Simulation summary

ordered Zr$_{0.8}$Ti$_{0.2}$N (space group I4/m, No. 87)
functional: r²SCAN
plasma frequency: 7.42 eV
root-mean-square Fermi velocity: 8.11 ×10⁵ m/s
ρλ: 7.54 ×10⁻¹⁶ Ω m²
smallest principal plasma frequency: 7.11 eV
largest principal plasma frequency: 8.02 eV
resistivity × MFP along the best axis: 6.71 ×10⁻¹⁶ Ω m²

Co$_2$Rh$_4$Ir$_5$ (space group C2/m, No. 12)
functional: r²SCAN
plasma frequency: 4.49 eV
root-mean-square Fermi velocity: 3.14 ×10⁵ m/s
ρλ: 8.65 ×10⁻¹⁶ Ω m²
smallest principal plasma frequency: 2.88 eV
largest principal plasma frequency: 6.43 eV
resistivity × MFP along the best axis: 4.73 ×10⁻¹⁶ Ω m²

gold ruthenium chloride Au2RuCl6 (space group C2/c)
functional: r2SCAN+rVV10
plasma frequency: 0.99 eV
root-mean-square Fermi velocity: 1.73 ×10⁵ m/s
ρλ: 94.4 ×10⁻¹⁶ Ω m²
smallest principal plasma frequency: 0.10 eV
largest principal plasma frequency: 1.67 eV
resistivity × MFP along the best axis: 34.7 ×10⁻¹⁶ Ω m²

FeB (iron monoboride) (space group Cmcm, No. 63)
functional: r²SCAN
plasma frequency: 5.44 eV
root-mean-square Fermi velocity: 4.46 ×10⁵ m/s
ρλ: 8.07 ×10⁻¹⁶ Ω m²
smallest principal plasma frequency: 4.89 eV
largest principal plasma frequency: 6.17 eV
resistivity × MFP along the best axis: 5.96 ×10⁻¹⁶ Ω m²

HoGa (space group Cmcm, No. 63)
functional: r²SCAN
plasma frequency: 3.29 eV
root-mean-square Fermi velocity: 4.22 ×10⁵ m/s
ρλ: 20.2 ×10⁻¹⁶ Ω m²
smallest principal plasma frequency: 2.69 eV
largest principal plasma frequency: 3.81 eV
resistivity × MFP along the best axis: 14.9 ×10⁻¹⁶ Ω m²

Mg3IrIn3 (space group P63/mmc)
functional: r²SCAN
plasma frequency: 4.62 eV
root-mean-square Fermi velocity: 6.30 ×10⁵ m/s
ρλ: 16.4 ×10⁻¹⁶ Ω m²
smallest principal plasma frequency: 4.09 eV
largest principal plasma frequency: 5.53 eV
resistivity × MFP along the best axis: 12.8 ×10⁻¹⁶ Ω m²

LuFe$_4$B (space group P6/mmm, No. 191)
functional: r²SCAN
plasma frequency: 3.45 eV
root-mean-square Fermi velocity: 4.06 ×10⁵ m/s
ρλ: 19.1 ×10⁻¹⁶ Ω m²
smallest principal plasma frequency: 2.78 eV
largest principal plasma frequency: 4.50 eV
resistivity × MFP along the best axis: 14.1 ×10⁻¹⁶ Ω m²

Ca3Pd8Cu (space group R3m)
functional: r²SCAN
plasma frequency: 3.44 eV
root-mean-square Fermi velocity: 3.86 ×10⁵ m/s
ρλ: 17.2 ×10⁻¹⁶ Ω m²
smallest principal plasma frequency: 3.09 eV
largest principal plasma frequency: 3.60 eV
resistivity × MFP along the best axis: 16.1 ×10⁻¹⁶ Ω m²

CaRh$_3$Sn$_2$ (space group P6/mmm, No. 191)
functional: r²SCAN
plasma frequency: 4.83 eV
root-mean-square Fermi velocity: 6.21 ×10⁵ m/s
ρλ: 14.5 ×10⁻¹⁶ Ω m²
smallest principal plasma frequency: 2.73 eV
largest principal plasma frequency: 7.42 eV
resistivity × MFP along the best axis: 6.86 ×10⁻¹⁶ Ω m²

Ho$_2$Al$_3$Ge$_4$ (space group Cmce, No. 64)
functional: r²SCAN
plasma frequency: 3.64 eV
root-mean-square Fermi velocity: 6.55 ×10⁵ m/s
ρλ: 27.7 ×10⁻¹⁶ Ω m²
smallest principal plasma frequency: 1.81 eV
largest principal plasma frequency: 5.17 eV
resistivity × MFP along the best axis: 17.0 ×10⁻¹⁶ Ω m²

full-Heusler Rh$_2$MnSn
functional: r²SCAN
plasma frequency: 4.84 eV
root-mean-square Fermi velocity: 6.87 ×10⁵ m/s
ρλ: 15.6 ×10⁻¹⁶ Ω m²
current spin polarization: 86 %

Tb2MgPd2 (space group P4/mbm)
functional: r²SCAN
plasma frequency: 3.81 eV
root-mean-square Fermi velocity: 4.14 ×10⁵ m/s
ρλ: 15.6 ×10⁻¹⁶ Ω m²
smallest principal plasma frequency: 3.29 eV
largest principal plasma frequency: 4.04 eV
resistivity × MFP along the best axis: 15.3 ×10⁻¹⁶ Ω m²

Ba$_3$Au$_4$Zn$_2$In$_2$ (space group P-3m1, No. 164)
functional: r²SCAN
plasma frequency: 3.64 eV
root-mean-square Fermi velocity: 5.09 ×10⁵ m/s
ρλ: 22.3 ×10⁻¹⁶ Ω m²
smallest principal plasma frequency: 2.21 eV
largest principal plasma frequency: 4.18 eV
resistivity × MFP along the best axis: 18.2 ×10⁻¹⁶ Ω m²

Rh$_3$Zn$_2$Ga (space group Cmmm, No. 65)
functional: r²SCAN
plasma frequency: 6.22 eV
root-mean-square Fermi velocity: 7.76 ×10⁵ m/s
ρλ: 10.3 ×10⁻¹⁶ Ω m²
smallest principal plasma frequency: 6.10 eV
largest principal plasma frequency: 6.36 eV
resistivity × MFP along the best axis: 9.89 ×10⁻¹⁶ Ω m²

La$_6$SbAs$_3$P$_2$ (space group C2/m, No. 12)
functional: r2SCAN+rVV10
plasma frequency: 0.62 eV
root-mean-square Fermi velocity: 3.36 ×10⁵ m/s
ρλ: 459 ×10⁻¹⁶ Ω m²
smallest principal plasma frequency: 0.53 eV
largest principal plasma frequency: 0.69 eV
resistivity × MFP along the best axis: 373 ×10⁻¹⁶ Ω m²

Ti$_2$V$_2$C$_3$ (space group C2/m, No. 12)
functional: r²SCAN
plasma frequency: 3.11 eV
root-mean-square Fermi velocity: 3.31 ×10⁵ m/s
ρλ: 17.9 ×10⁻¹⁶ Ω m²
smallest principal plasma frequency: 2.64 eV
largest principal plasma frequency: 3.66 eV
resistivity × MFP along the best axis: 13.1 ×10⁻¹⁶ Ω m²

Sr$_2$Cu$_4$Sn$_3$Ge (space group P-4m2, No. 115)
functional: r²SCAN
plasma frequency: 5.38 eV
root-mean-square Fermi velocity: 7.89 ×10⁵ m/s
ρλ: 13.8 ×10⁻¹⁶ Ω m²
smallest principal plasma frequency: 4.24 eV
largest principal plasma frequency: 5.87 eV
resistivity × MFP along the best axis: 11.5 ×10⁻¹⁶ Ω m²

La2ScCu3Ge4 (space group P-4m2)
functional: r²SCAN
plasma frequency: 2.30 eV
root-mean-square Fermi velocity: 5.00 ×10⁵ m/s
ρλ: 55.6 ×10⁻¹⁶ Ω m²
smallest principal plasma frequency: 0.90 eV
largest principal plasma frequency: 2.74 eV
resistivity × MFP along the best axis: 41.7 ×10⁻¹⁶ Ω m²

Ba4RhAg (space group C2/c)
functional: r2SCAN+rVV10
plasma frequency: 1.26 eV
root-mean-square Fermi velocity: 2.64 ×10⁵ m/s
ρλ: 86.7 ×10⁻¹⁶ Ω m²
smallest principal plasma frequency: 1.16 eV
largest principal plasma frequency: 1.36 eV
resistivity × MFP along the best axis: 72.3 ×10⁻¹⁶ Ω m²

Y$_7$AuS$_5$ (space group Cmcm, No. 63)
functional: r²SCAN
plasma frequency: 3.03 eV
root-mean-square Fermi velocity: 4.08 ×10⁵ m/s
ρλ: 23.3 ×10⁻¹⁶ Ω m²
smallest principal plasma frequency: 2.29 eV
largest principal plasma frequency: 3.73 eV
resistivity × MFP along the best axis: 16.1 ×10⁻¹⁶ Ω m²

YTa$_2$Ga$_2$ (space group I4/mmm, No. 139)
functional: r²SCAN
plasma frequency: 5.14 eV
root-mean-square Fermi velocity: 5.51 ×10⁵ m/s
ρλ: 10.7 ×10⁻¹⁶ Ω m²
smallest principal plasma frequency: 4.66 eV
largest principal plasma frequency: 5.36 eV
resistivity × MFP along the best axis: 10.1 ×10⁻¹⁶ Ω m²

WRuIr$_6$ (space group P4/mmm, No. 123)
functional: r²SCAN
plasma frequency: 6.41 eV
root-mean-square Fermi velocity: 5.21 ×10⁵ m/s
ρλ: 6.64 ×10⁻¹⁶ Ω m²
smallest principal plasma frequency: 6.09 eV
largest principal plasma frequency: 6.56 eV
resistivity × MFP along the best axis: 6.52 ×10⁻¹⁶ Ω m²

MgRh$_6$Ga$_5$ (space group Immm, No. 71)
functional: r²SCAN
plasma frequency: 4.31 eV
root-mean-square Fermi velocity: 7.92 ×10⁵ m/s
ρλ: 23.2 ×10⁻¹⁶ Ω m²
smallest principal plasma frequency: 4.04 eV
largest principal plasma frequency: 4.69 eV
resistivity × MFP along the best axis: 20.4 ×10⁻¹⁶ Ω m²

Ta4GeC2 (space group Cmcm)
functional: r²SCAN
plasma frequency: 3.21 eV
root-mean-square Fermi velocity: 3.95 ×10⁵ m/s
ρλ: 19.9 ×10⁻¹⁶ Ω m²
smallest principal plasma frequency: 2.89 eV
largest principal plasma frequency: 3.63 eV
resistivity × MFP along the best axis: 16.1 ×10⁻¹⁶ Ω m²